Computed values

AgAlSiSe$_{4}$ [#82] by DFT (PBEsol) → static permittivity 9.8
Sr$_{2}$ZrO$_{2}$S$_{2}$ [#139] by DFT (PBEsol) → static permittivity 31.6
Mg4SSe2Te [Ama2] by N12 → static permittivity 7.6
LaCsSeTe [#160] by DFT (PBEsol) → static permittivity 13.0
InYAl$_{2}$N$_{4}$ [#156], +1.5% biaxial strain in the (0001) plane by DFT (PBEsol) → static permittivity 12.2
4H-germanium carbide, -3% uniaxial strain along [0001] by r2SCAN+D3(BJ)-ATM → static permittivity 10.3
KSrCO$_{3}$F [#187], -3% biaxial strain in the (0001) plane by DFT (PBEsol) → static permittivity 9.1
Sc$_{3}$In$_{2}$N$_{5}$ [#71] by DFT (r2SCAN) → static permittivity 42.9
delta-oxovanadium(V) phosphate, -1% uniaxial strain along [001] by DFT (r2SCAN) → static permittivity 10.5
Ga2O3 [Pbca] by DFT (r2SCAN) → static permittivity 14.9 [lab value: Ga2O3 (β, monoclinic, C2/m): static permittivity 10]
SrHfTeO$_{6}$ [#149] by N12 → static permittivity 10.8
C$_{5}$H$_{5}$FAtN [#11] by r2SCAN+D4 → static permittivity 4.9